Calculated properties

With GAM, we obtain for Sc2AlN3 (I4/mmm) (remark: without LO-TO splitting) a highest zone-center phonon frequency of 686 cm⁻¹.
With HSE06+D3(BJ), we obtain for Hf5S3Se5Te2 (P3m1) (+4.5% biaxial strain in the (0001) plane, other dimensions held) a calculated smallest direct gap of 1.051 eV.
Calculations on InMgIBrCl (Pmmm, No. 47) with BEEF-vdW yield a highest zone-centre vibration of the computed cell of 295.1 cm⁻¹.
With DFT-r2SCAN, we obtain for AlRhF6 (R-3, No. 148) a lowest optical phonon at the zone centre (negative if imaginary) of 170.8 cm⁻¹.
Calculations on Al3GaP3As (R3m, No. 160) with vdW-DF3-opt1 yield a calculated band gap of 1.5 eV.
Calculations on Zr2PtPdSi2 (Pmn21) with DFT-r2SCAN yield a formation energy of -1.2 eV per atom.
With DFT-r2SCAN, we obtain for Au2HgSiS3Te (Cm) a shortest distance from Te to its first shell of neighbours of 2.555 Å and a longest distance from Te to its first shell of neighbours of 2.973 Å.
Calculations on Zn7MgGe4 (P-43m, No. 215) with DFT-HSE06 yield a density of states within about 0.4 eV of the Fermi level of 0.141 states/eV per atom and a highest zone-centre vibration of the computed cell of 272.4 cm⁻¹.
With MACE-MPA-0 (machine-learned potential), we obtain for MgY3N (Pm-3m) a bulk modulus of 71 GPa.
Calculations on AgPd2V (P4/mmm, No. 123) with PET-OMAD-S (machine-learned potential) yield an elastic constant C44 of 82.79 GPa, a Poisson's ratio (Hill average) of 0.329, a longitudinal speed of sound in a polycrystal of 4.918 km/s, a transverse speed of sound in a polycrystal of 2.481 km/s and an elastic Debye temperature of 338.8 K.
With optB86b-vdW, we obtain for SnInZn4Zr6 (I4/mmm, No. 139) (remark: doubtful: it includes the strain energy of another functional's geometry) a formation energy of -0.3 eV per atom.
With DFT-PBEsol, we obtain for Na2CaSiSTe3 (Cm, No. 8) (lattice fixed to that of CaAg2SiSTe3) a calculated band gap of 1.5 eV.
Calculations on Co2MnGd2 (Immm, No. 71) with DFT-r2SCAN (remark: not the ground state) yield a volume of 19 Å³ per atom.
With DFT-PBEsol, we obtain for C54 TiSi2 (Fddd, No. 70) a lowest optical phonon at the zone centre (negative if imaginary) of 188.9 cm⁻¹.
Calculations on Ni2TaSi2 (Fmmm, No. 69) with HSEsol yield a volume of 12 Å³ per atom.
Calculations on MoW (P2_1/m, No. 11) with PBEsol+DMFT yield a largest lasting moment of a d shell in the paramagnet of 0.042 μB, a largest instantaneous moment of a d shell of 1.731 μB and a mass enhancement of the quasiparticles of 1.051.